Relaxed structures from a DFT study of interstitial In near the interface of amorphous Al2O3 on amorphous InGa3Zn2O8

They can include metastable forms and reference structures, such as a clean host or a free molecule. Learned potentials proposed many of the starting structures, and made any amorphous part.

A periodic cell (Al52Ga30In11O158Zn20, net moment 1 μB), relaxed in r2SCAN:
271
Lattice="11 0 0 0 11 0 0 0 25.3497" pbc="T T T"
Ga 8.386 3.851 0.126
O 7.864 9.378 0.195
O 0.292 9.881 0.238
In 2.559 3.941 0.41
Zn 7.609 0.364 0.719
Zn 3.593 0.688 0.701
O 5.643 7.196 0.732
Ga 9.593 9.09 0.875
Ga 5.58 5.262 0.995
O 8.949 5.422 1.032
Ga 3.447 7.359 1.046
O 5.784 3.245 1.2
O 3.715 5.486 1.181
In 10.979 6.172 1.209
O 1.519 7.715 1.196
O 9.139 2.721 1.393
Zn 0.1 2.83 1.64
O 0.415 0.928 1.741
O 2.975 2.321 1.679
O 3.305 10.081 1.725
Zn 1.434 9.727 1.88
O 9.007 10.55 2.059
O 6.359 0.46 2.233
O 0.81 4.487 2.324
O 9.871 7.79 2.275
Ga 6.09 2.206 2.643
Zn 8.278 6.425 2.59
O 3.941 7.812 2.85
O 6.018 5.566 2.866
Zn 8.984 3.634 3.017
Ga 10.267 0.387 3.136
O 7.298 7.998 3.153
Ga 3.874 9.867 3.447
Ga 2.847 2.074 3.471
Ga 5.641 7.349 3.454
In 7.32 10.032 3.464
O 0.371 9.822 3.585
O 7.387 2.741 3.843
O 4.675 2.606 3.88
Zn 4.739 4.651 3.947
O 9.085 5.241 3.946
O 0.979 6.775 3.908
Ga 10.678 8.056 3.93
O 2.932 0.393 4.114
O 10.075 2.016 4.127
Ga 1.235 4.885 4.088
O 5.451 9.72 4.352
Zn 2.792 7.202 4.452
O 1.76 3.007 4.604
O 3.082 5.269 4.737
O 8.815 10.894 4.706
Zn 1.631 10.395 5.047
Ga 8.341 1.712 5.068
O 3.014 8.988 5.123
O 5.211 7.264 5.313
Ga 5.442 2.508 5.613
O 10.009 8.04 5.64
O 5.882 4.318 5.665
In 7.973 4.944 5.673
Zn 10.839 2.877 5.767
O 0.48 4.771 5.86
O 6.713 1.234 5.963
Ga 4.692 8.923 6.055
O 8.835 2.987 6.412
Zn 4.918 5.867 6.55
In 9.386 9.899 6.501
In 2.45 3.958 6.563
O 0.531 10.433 6.571
Zn 10.808 6.393 6.655
O 7.319 9.263 6.656
O 4.027 2.487 6.778
O 4.803 10.489 7.056
In 7.787 7.229 7.182
Ga 6.622 10.888 7.316
O 0.979 2.511 7.426
O 1.418 7.213 7.374
Zn 1.573 0.661 7.744
Ga 0.879 8.875 7.711
O 3.633 5.157 7.821
O 8.63 0.323 7.955
O 4.156 8.198 8.011
O 6.085 6.32 8.083
O 9.594 6.481 8.199
In 8.04 2.359 8.422
Ga 4.507 1.995 8.486
O 10.201 9.204 8.5
O 6.189 1.25 8.648
Zn 2.803 6.79 8.748
O 2.018 9.806 8.722
Ga 3.898 9.983 8.682
O 3.209 0.845 8.944
O 7.083 4.119 9.08
Ga 5.336 4.878 9.075
Ga 0.348 2.766 9.189
Zn 8.751 5.117 9.336
O 7.752 8.12 9.264
O 9.636 3.322 9.495
O 0.163 0.912 9.635
In 5.755 7.881 9.576
Ga 9.51 7.882 9.707
Ga 9.569 10.822 9.671
O 4.471 3.329 9.756
O 1.531 4.019 9.872
O 5.34 9.883 9.896
O 4.536 6.244 10.179
Zn 1.813 0.074 10.336
O 8.259 0.995 10.502
Zn 6.363 0.383 10.573
O 1.728 7.009 10.551
O 9.61 6.332 10.786
Ga 2.988 3.364 10.861
O 9.793 9.417 10.983
In 0.497 5.427 11.206
O 2.845 9.759 11.267
O 2.368 1.732 11.489
In 9.137 2.509 11.701
Ga 2.089 8.247 11.891
Ga 4.438 6.252 12.009
O 5.268 1.055 12.059
O 10.902 3.554 12.079
Zn 8.08 6.226 12.091
O 8.092 4.32 12.194
O 3.493 4.606 12.16
O 6.147 7.049 12.183
Zn 3.66 0.091 12.417
Ga 1.066 1.472 12.818
Ga 9.853 9.116 12.819
O 10.286 1.024 12.852
O 3.45 7.467 12.991
O 8.491 7.851 13.104
O 0.606 8.328 13.072
O 0.583 5.642 13.327
O 1.998 0.013 13.5
Ga 6.141 1.785 13.454
Ga 6.722 8.288 13.539
O 7.993 2.014 13.668
O 5.947 3.601 13.768
Zn 4.042 3.964 13.837
O 6.536 10.074 13.793
Al 0.12 4.033 13.852
Al 7.792 3.965 13.897
O 1.357 2.766 14.038
Al 0.678 7.049 14.327
O 9.694 9.995 14.444
Ga 9.437 0.894 14.613
O 9.508 3.947 14.613
O 7.488 5.563 14.772
Al 3.726 7.483 14.85
O 4.194 5.667 14.985
O 5.759 7.576 15.039
O 3.383 9.275 15.115
Al 2.023 10.443 15.14
O 5.507 1.321 15.185
O 2.087 6.786 15.296
O 10.326 7.251 15.399
Al 6.485 10.822 15.364
O 3.289 3.389 15.569
Al 5.866 5.748 15.614
Al 1.482 2.476 15.827
Al 8.747 6.479 15.75
O 10.562 1.87 15.906
O 0.824 4.269 15.873
Al 2.524 5.107 15.861
O 8.084 0.319 15.961
Al 9.949 8.98 15.953
O 0.69 9.636 16.038
O 2.31 0.92 16.054
O 8.259 8.207 16.095
Al 4.811 2.668 16.21
Al 9.841 3.534 16.393
O 5.828 4.108 16.513
O 5.754 9.758 16.53
Al 6.603 8.184 16.752
Al 4.088 9.335 16.756
O 9.017 5.152 16.931
O 8.132 2.839 16.96
O 4.103 7.61 16.999
O 6.729 6.355 17.158
Al 7.359 4.388 17.378
Al 8.03 1.183 17.508
O 2.649 5.279 17.603
O 4.363 1.921 17.696
O 2.941 10.173 17.668
O 1.614 2.554 17.774
Al 1.185 9.606 17.771
Al 2.741 1.001 17.929
Al 2.929 6.951 18.144
O 10.262 9.107 18.115
O 10.388 3.454 18.199
O 1.473 7.938 18.224
O 6.596 0.586 18.34
Al 1.277 4.32 18.344
O 9.438 0.811 18.506
Al -0.001 1.792 18.54
O 6.92 8.51 18.477
O 0.972 0.203 18.579
O 0.204 5.714 18.577
Al 9.55 5.042 18.948
Al 7.329 6.813 18.941
Al 10.832 7.419 18.953
O 7.587 4.762 19.091
O 9.075 6.845 19.075
Al 5.197 1.526 19.233
Al 6.455 10.032 19.404
Al 9.544 10.239 19.356
O 4.793 9.331 19.637
O 3.45 0.912 19.695
O 3.54 6.787 19.77
O 6.036 2.881 20.131
O 1.986 4.232 20.056
O 6.033 6.416 20.086
O 8.049 10.076 20.23
O 0.562 1.891 20.25
Al 1.086 0.143 20.478
Al 6.216 4.673 20.523
O 5.779 0.429 20.629
Al 4.99 7.815 20.632
O 2.181 9.718 20.586
O 9.879 4.679 20.667
O 0.266 7.473 20.674
Al 3.862 10.439 20.691
Al 3.029 5.485 20.819
O 10.536 10.318 20.777
Al 1.419 3.015 21.233
O 4.454 4.587 21.383
Al 6.648 1.776 21.484
Al 0.139 5.802 21.544
Al 1.813 8.135 21.528
O 6.349 8.576 21.578
O 8.327 2.324 21.924
O 1.897 6.249 21.926
O 3.682 8.2 21.88
Al 7.698 9.566 21.898
O 7.265 4.865 22.018
Al 8.938 4.179 22.105
O 2.784 2.424 22.248
O 1.106 0.392 22.277
O 0.558 3.998 22.373
O 4.009 10.912 22.495
Al 10.719 10.164 22.592
Al 4.216 3.377 22.653
O 9.191 9.044 22.716
O 7.19 0.107 22.841
O 5.699 2.437 22.838
O 9.863 6.002 22.771
O 0.914 8.813 23.029
Al 2.58 0.805 23.051
Al 8.55 1.39 23.445
Al 6.651 5.765 23.43
O 5.081 6.394 23.416
Al 9.331 7.453 23.536
Al 4.29 7.913 23.485
Al 5.466 10.82 23.548
O 10.031 0.474 23.865
O 9.359 3.668 23.855
Al 0.12 3.937 24.039
O 7.655 7.111 24.02
O 5.465 9.147 24.135
O 4.111 3.501 24.409
O 2.181 0.512 24.703
O 2.978 8.013 24.657
O 7.563 1.934 24.832
Al 5.758 2.62 24.764
O 6.703 4.569 24.794
Al 1.151 8.378 24.776
O 5.171 0.883 24.926
O 0.632 2.569 25.031
O 0.975 5.148 24.98
O 10.355 7.686 24.969
Al 6.66 8.199 25.048
Al 0.464 0.73 25.206

A periodic cell (Al52Ga30In11O158Zn20, charge +1), relaxed in r2SCAN:
271
Lattice="11 0 0 0 11 0 0 0 25.3497" pbc="T T T"
Ga 8.387 3.839 0.131
O 7.858 9.375 0.211
O 0.289 9.882 0.247
In 2.567 3.943 0.405
Zn 7.588 0.355 0.711
Zn 3.593 0.697 0.696
O 5.66 7.2 0.771
Ga 9.592 9.091 0.877
Ga 5.586 5.262 0.993
O 8.947 5.406 1.063
Ga 3.44 7.356 1.054
O 5.785 3.244 1.206
O 3.719 5.486 1.193
In 10.973 6.171 1.204
O 1.516 7.716 1.21
O 9.138 2.715 1.411
Zn 0.101 2.838 1.637
O 0.418 0.934 1.746
O 2.971 2.328 1.686
O 3.3 10.101 1.74
Zn 1.433 9.733 1.88
O 9.004 10.548 2.072
O 6.363 0.467 2.245
O 0.795 4.495 2.344
O 9.869 7.789 2.284
Ga 6.097 2.213 2.648
Zn 8.284 6.429 2.607
O 6.021 5.555 2.876
O 3.94 7.823 2.857
Zn 8.978 3.659 3.012
Ga 10.267 0.395 3.129
O 7.303 7.993 3.195
Ga 5.64 7.337 3.435
Ga 2.846 2.076 3.474
Ga 3.876 9.884 3.454
In 7.321 10.03 3.458
O 0.365 9.827 3.591
O 4.676 2.607 3.886
O 7.387 2.751 3.861
Zn 4.734 4.651 3.946
O 0.979 6.784 3.947
Ga 10.677 8.062 3.932
O 9.088 5.244 3.976
O 2.929 0.403 4.135
O 10.08 2.004 4.148
Ga 1.233 4.895 4.098
O 5.451 9.756 4.365
Zn 2.799 7.21 4.457
O 1.766 3.009 4.617
O 3.084 5.271 4.745
O 8.797 10.895 4.723
Zn 1.624 10.392 5.044
Ga 8.344 1.714 5.073
O 3.014 8.996 5.134
O 5.211 7.278 5.312
Ga 5.446 2.516 5.613
O 10.007 8.05 5.645
O 5.875 4.326 5.679
In 7.966 4.935 5.689
Zn 10.845 2.882 5.766
O 0.491 4.767 5.879
O 6.719 1.254 5.994
Ga 4.703 8.942 6.038
O 8.845 2.982 6.427
In 9.382 9.9 6.5
In 2.46 3.953 6.556
Zn 4.91 5.887 6.552
Zn 10.802 6.396 6.649
O 0.522 10.44 6.569
O 7.319 9.271 6.671
O 4.034 2.484 6.785
O 4.804 10.478 7.074
In 7.774 7.237 7.196
Ga 6.617 10.889 7.323
O 0.99 2.504 7.433
O 1.408 7.215 7.378
Ga 0.872 8.876 7.705
Zn 1.571 0.654 7.753
O 3.626 5.157 7.815
O 8.641 0.326 7.959
O 6.082 6.315 8.092
O 4.15 8.188 8.051
O 9.582 6.481 8.192
In 8.042 2.351 8.424
Ga 4.511 1.983 8.488
O 10.194 9.204 8.493
O 6.193 1.245 8.658
O 2.009 9.818 8.707
Ga 3.898 9.969 8.7
Zn 2.798 6.791 8.752
O 3.216 0.836 8.947
O 7.08 4.109 9.062
Ga 5.329 4.872 9.07
Ga 0.35 2.764 9.191
Zn 8.746 5.113 9.334
O 7.746 8.122 9.271
O 9.639 3.32 9.484
O 0.165 0.911 9.627
In 5.754 7.868 9.61
O 4.466 3.325 9.746
Ga 9.506 7.881 9.705
Ga 9.574 10.822 9.668
O 1.53 4.016 9.868
O 5.354 9.879 9.903
O 4.529 6.224 10.182
Zn 1.819 0.077 10.338
O 8.267 0.999 10.496
O 1.719 7.003 10.544
Zn 6.371 0.377 10.584
O 9.611 6.328 10.775
Ga 2.987 3.361 10.859
O 9.797 9.422 10.971
In 0.494 5.424 11.212
O 2.85 9.748 11.246
O 2.359 1.729 11.472
In 9.145 2.507 11.71
Ga 2.087 8.241 11.886
Ga 4.434 6.242 12.012
O 5.263 1.053 12.05
O 10.905 3.556 12.076
Zn 8.087 6.226 12.099
O 8.093 4.321 12.174
O 3.488 4.595 12.158
O 6.141 7.06 12.155
Zn 3.671 0.067 12.418
O 10.293 1.014 12.835
Ga 1.073 1.464 12.817
Ga 9.854 9.123 12.813
O 3.448 7.465 12.98
O 8.483 7.867 13.075
O 0.601 8.326 13.056
O 0.579 5.646 13.319
Ga 6.138 1.785 13.447
O 2.006 0.001 13.484
Ga 6.717 8.294 13.529
O 7.994 2.008 13.641
O 5.949 3.603 13.74
Zn 4.042 3.957 13.839
O 6.527 10.081 13.776
Al 0.132 4.035 13.867
Al 7.791 3.969 13.882
O 1.372 2.761 14.023
Al 0.674 7.052 14.322
O 9.695 9.997 14.436
Ga 9.437 0.893 14.607
O 9.502 3.937 14.598
O 7.489 5.572 14.746
Al 3.726 7.483 14.847
O 4.196 5.667 14.967
O 5.757 7.579 15.022
O 3.387 9.276 15.102
Al 2.026 10.441 15.134
O 5.505 1.325 15.174
O 2.086 6.788 15.284
O 10.319 7.253 15.388
Al 6.482 10.824 15.354
O 3.29 3.391 15.566
Al 5.869 5.75 15.6
Al 8.739 6.482 15.75
Al 1.485 2.476 15.818
O 0.821 4.272 15.829
O 8.081 0.323 15.948
O 10.562 1.87 15.886
Al 2.521 5.109 15.851
O 2.312 0.921 16.043
Al 9.949 8.982 15.953
O 0.692 9.634 16.027
O 8.255 8.214 16.08
Al 4.811 2.669 16.209
Al 9.831 3.528 16.385
O 5.833 4.11 16.494
O 5.754 9.759 16.519
Al 6.604 8.187 16.745
Al 4.088 9.335 16.748
O 9.014 5.146 16.916
O 8.128 2.834 16.953
O 4.1 7.607 16.984
O 6.735 6.357 17.14
Al 7.358 4.385 17.373
Al 8.029 1.179 17.502
O 2.642 5.278 17.592
O 4.364 1.922 17.693
O 2.941 10.172 17.658
O 1.612 2.558 17.761
Al 1.185 9.606 17.763
Al 2.741 1 17.924
Al 2.929 6.95 18.139
O 10.26 9.107 18.102
O 10.386 3.451 18.188
O 1.473 7.937 18.216
O 6.594 0.585 18.334
Al 1.284 4.317 18.356
O 9.439 0.807 18.499
Al 10.998 1.791 18.539
O 6.919 8.51 18.469
O 0.976 0.204 18.573
O 0.207 5.707 18.579
Al 9.55 5.038 18.945
Al 7.331 6.813 18.934
Al 10.835 7.416 18.947
O 7.586 4.764 19.083
O 9.078 6.843 19.06
Al 5.197 1.528 19.232
Al 6.456 10.034 19.396
Al 9.543 10.234 19.352
O 4.798 9.331 19.642
O 3.452 0.912 19.691
O 3.541 6.784 19.764
O 6.033 2.886 20.132
O 1.996 4.226 20.058
O 6.036 6.418 20.082
O 0.566 1.891 20.246
O 8.047 10.067 20.228
Al 1.088 0.141 20.474
Al 6.218 4.677 20.524
O 5.782 0.432 20.628
Al 4.992 7.814 20.633
O 2.186 9.718 20.59
O 9.876 4.679 20.667
O 0.266 7.475 20.669
Al 3.866 10.443 20.69
Al 3.031 5.487 20.821
O 10.537 10.316 20.771
Al 1.421 3.012 21.236
O 4.458 4.598 21.395
Al 6.648 1.782 21.482
Al 0.136 5.804 21.54
Al 1.813 8.133 21.527
O 6.345 8.566 21.596
O 8.327 2.324 21.931
O 1.893 6.246 21.923
O 3.682 8.184 21.885
Al 7.696 9.56 21.898
O 7.265 4.867 22.021
Al 8.94 4.179 22.108
O 1.105 0.392 22.276
O 2.786 2.423 22.252
O 0.555 3.994 22.373
O 4.011 10.908 22.498
Al 10.72 10.162 22.587
Al 4.218 3.377 22.655
O 9.191 9.045 22.717
O 7.192 0.099 22.848
O 5.701 2.436 22.842
O 9.868 6.004 22.772
Al 2.579 0.801 23.049
O 0.914 8.812 23.033
Al 8.545 1.377 23.444
Al 6.655 5.764 23.436
O 5.085 6.395 23.465
Al 9.332 7.454 23.535
Al 4.288 7.912 23.492
Al 5.466 10.814 23.551
O 10.033 0.473 23.869
O 9.361 3.68 23.865
Al 0.121 3.94 24.039
O 7.661 7.108 24.032
O 5.46 9.145 24.149
O 4.115 3.498 24.414
O 2.18 0.512 24.704
O 2.977 8.014 24.668
O 7.569 1.934 24.837
Al 5.762 2.619 24.765
O 6.708 4.567 24.803
Al 1.15 8.38 24.779
O 5.181 0.879 24.934
O 0.632 2.573 25.037
O 0.979 5.148 24.988
O 10.353 7.686 24.976
Al 6.658 8.193 25.054
Al 0.461 0.732 25.203

A periodic cell (Al52Ga30In11O158Zn20, charge +1), relaxed in r2SCAN:
271
Lattice="11 0 0 0 11 0 0 0 25.3497" pbc="T T T"
Ga 8.397 3.789 0.166
O 7.874 9.378 0.188
O 0.241 9.876 0.255
In 2.547 3.906 0.418
Zn 7.572 0.328 0.705
Zn 3.602 0.665 0.682
Ga 5.601 5.151 0.916
O 5.966 7.166 0.917
Ga 9.563 9.048 0.915
O 8.911 5.351 1.133
O 3.752 5.498 1.093
Ga 3.185 7.279 1.059
O 5.78 3.165 1.181
In 10.899 6.122 1.199
O 1.381 7.705 1.221
O 9.125 2.667 1.46
Zn 0.075 2.826 1.648
O 0.395 0.912 1.732
O 2.979 2.292 1.681
O 3.273 10.105 1.766
Zn 1.403 9.841 1.881
O 8.944 10.514 2.13
O 6.259 0.374 2.168
O 0.832 4.469 2.307
O 9.788 7.73 2.315
Ga 6.029 2.12 2.634
O 3.916 7.77 2.736
O 6.057 5.444 2.791
Zn 8.315 6.275 2.79
Ga 5.676 7.29 2.806
Ga 10.254 0.36 3.115
Zn 8.907 3.503 3.13
O 7.265 7.943 3.436
Ga 2.821 2.05 3.473
Ga 3.824 9.912 3.493
In 7.232 10.055 3.481
O 0.326 9.812 3.578
O 7.347 2.505 3.858
O 4.651 2.564 3.886
O 0.976 6.739 3.923
Ga 10.684 8.04 3.93
Zn 4.83 4.633 3.985
Ga 1.236 4.837 4.09
O 9.05 5.061 4.142
O 2.816 0.382 4.156
O 10.023 1.852 4.216
Zn 2.853 7.117 4.363
O 5.378 9.81 4.438
O 1.717 2.958 4.586
O 3.117 5.195 4.694
O 8.659 10.712 4.899
O 2.874 8.941 5.005
Zn 1.516 10.375 5.099
Ga 8.287 1.539 5.151
O 5.072 7.288 5.295
Ga 5.412 2.455 5.618
O 9.894 8.011 5.585
O 5.934 4.238 5.698
Zn 10.798 2.841 5.798
In 7.289 7.425 5.755
O 0.523 4.7 5.851
O 6.617 1.142 6.028
In 8.035 4.789 6.001
Ga 4.427 8.877 6.067
O 8.81 2.785 6.477
Zn 4.829 5.813 6.484
In 2.415 3.898 6.569
Zn 10.741 6.347 6.617
In 9.287 9.764 6.71
O 0.478 10.296 6.67
O 3.994 2.446 6.785
O 4.502 10.471 7.033
O 7.161 9.194 7.083
Ga 6.29 10.824 7.325
O 1.363 7.078 7.408
O 0.957 2.428 7.457
O 9.236 5.597 7.476
Zn 1.483 0.562 7.831
O 3.61 5.104 7.801
O 6.219 6.161 7.815
Ga 0.85 8.733 7.796
O 4.084 8.142 7.945
O 8.87 0.283 8.161
O 10.103 8.766 8.437
Ga 4.457 1.969 8.5
In 8.042 2.258 8.503
O 6.146 1.195 8.643
Zn 2.835 6.7 8.757
O 1.929 9.728 8.83
Ga 3.816 9.888 8.78
O 3.187 0.786 8.985
Ga 5.425 4.871 9.015
In 6.014 7.845 9.037
O 7.097 4.024 9.082
Ga 0.353 2.78 9.21
Zn 8.726 5.159 9.248
O 9.637 3.254 9.559
O 5.51 9.798 9.642
O 4.502 3.33 9.723
O 0.231 0.939 9.774
O 1.592 3.998 9.834
Ga 9.577 0.015 9.891
Ga 9.477 7.949 9.941
O 7.744 7.421 10.049
O 4.766 6.308 10.074
Zn 1.884 0.124 10.431
O 9.968 6.25 10.426
Zn 6.317 0.314 10.579
O 8.183 1.072 10.609
O 1.953 7 10.577
Ga 3.051 3.388 10.85
O 9.816 9.514 11.001
In 0.679 5.425 11.209
O 3.013 9.802 11.238
O 2.445 1.784 11.537
In 9.159 2.646 11.708
Zn 7.914 6.341 11.769
Ga 4.469 6.343 11.89
Ga 2.187 8.309 11.876
O 5.309 1.048 12.063
O 0.001 3.562 12.091
O 3.502 4.69 12.094
O 8.186 4.478 12.16
O 6.12 6.917 12.443
Zn 3.682 0.159 12.503
O 10.281 1.061 12.811
Ga 1.054 1.562 12.792
Ga 9.877 9.148 12.868
O 3.485 7.506 12.976
O 8.539 7.866 12.994
O 0.649 8.375 13.01
O 0.654 5.686 13.311
Ga 6.186 1.878 13.413
O 1.97 0.044 13.458
O 8.03 2.129 13.639
Ga 6.777 8.262 13.567
O 5.979 3.689 13.681
Zn 4.087 4.094 13.796
Al 7.822 4.106 13.848
O 6.586 10.057 13.78
Al 0.169 4.096 13.872
O 1.38 2.8 14.047
Al 0.726 7.106 14.292
O 9.726 10.047 14.465
Ga 9.448 0.957 14.59
O 9.54 4.045 14.602
O 7.506 5.621 14.808
Al 3.76 7.528 14.823
O 4.213 5.722 14.998
O 5.526 1.374 15.123
O 5.781 7.633 15.099
O 3.412 9.332 15.08
Al 2.033 10.484 15.108
O 2.116 6.848 15.287
Al 6.496 10.861 15.319
O 10.362 7.304 15.355
O 3.317 3.444 15.533
Al 5.882 5.807 15.627
Al 8.802 6.508 15.726
Al 1.515 2.523 15.819
O 8.085 0.392 15.92
O 10.57 1.922 15.883
O 0.854 4.32 15.861
Al 2.555 5.162 15.856
O 2.331 0.955 16.029
Al 9.98 9.014 15.975
O 0.729 9.661 16.024
O 8.289 8.227 16.083
Al 4.829 2.712 16.172
Al 9.856 3.583 16.382
O 5.851 4.144 16.486
O 5.781 9.824 16.527
Al 6.624 8.227 16.74
Al 4.114 9.383 16.724
O 9.05 5.206 16.943
O 8.157 2.897 16.958
O 4.11 7.67 17.011
O 6.729 6.387 17.19
Al 7.373 4.448 17.364
Al 8.051 1.236 17.478
O 2.663 5.322 17.602
O 4.387 1.955 17.66
O 2.977 10.211 17.661
O 1.638 2.582 17.758
Al 1.223 9.638 17.751
Al 2.766 1.036 17.902
Al 2.948 6.995 18.149
O 10.264 9.136 18.077
O 10.419 3.487 18.189
O 1.485 7.977 18.236
O 6.623 0.647 18.333
Al 1.297 4.35 18.341
O 9.451 0.835 18.486
Al 0.017 1.817 18.526
O 6.943 8.562 18.464
O 0.995 0.224 18.566
O 0.226 5.743 18.605
Al 9.561 5.072 18.943
Al 7.343 6.859 18.933
Al 10.847 7.452 18.954
O 7.597 4.796 19.09
O 9.09 6.883 19.089
Al 5.213 1.582 19.206
Al 9.541 10.258 19.333
Al 6.472 10.091 19.362
O 3.475 0.958 19.672
O 4.837 9.361 19.685
O 3.552 6.819 19.78
O 6.021 2.942 20.128
O 2.018 4.24 20.056
O 6.06 6.468 20.104
O 0.58 1.9 20.238
O 8.045 10.084 20.229
Al 1.1 0.15 20.46
Al 6.246 4.723 20.514
O 5.794 0.485 20.619
O 2.225 9.738 20.606
O 9.88 4.687 20.662
O 0.279 7.503 20.678
Al 5.001 7.845 20.666
O 10.548 10.322 20.746
Al 3.892 10.505 20.672
Al 3.039 5.509 20.822
Al 1.434 3.021 21.226
O 4.474 4.659 21.445
Al 6.641 1.84 21.462
Al 0.143 5.813 21.516
Al 1.828 8.14 21.533
O 6.33 8.568 21.689
O 8.323 2.329 21.942
O 1.887 6.244 21.925
O 3.688 8.13 21.937
Al 7.699 9.561 21.89
O 7.274 4.88 22.026
Al 8.96 4.199 22.121
O 2.799 2.425 22.248
O 1.109 0.397 22.265
O 0.55 3.981 22.369
O 4.019 10.9 22.49
Al 10.723 10.17 22.561
Al 4.218 3.394 22.662
O 9.202 9.048 22.691
O 5.707 2.459 22.837
O 9.884 6.003 22.757
O 7.193 0.069 22.869
Al 2.585 0.797 23.044
O 0.902 8.82 23.034
Al 8.525 1.339 23.429
Al 6.668 5.75 23.451
Al 9.345 7.459 23.499
Al 5.47 10.763 23.541
Al 4.26 7.895 23.555
O 5.118 6.412 23.693
O 10.034 0.472 23.847
O 9.362 3.711 23.89
Al 0.125 3.942 24.035
O 7.687 7.096 23.997
O 5.425 9.121 24.227
O 4.115 3.486 24.423
O 2.164 0.494 24.698
Al 5.761 2.572 24.742
O 2.909 8 24.695
O 7.579 1.908 24.838
O 6.728 4.527 24.796
Al 1.074 8.385 24.779
O 5.168 0.852 24.896
O 0.621 2.57 25.041
O 0.982 5.148 24.989
O 10.315 7.67 24.974
Al 6.702 8.174 25.02
Al 0.44 0.73 25.178
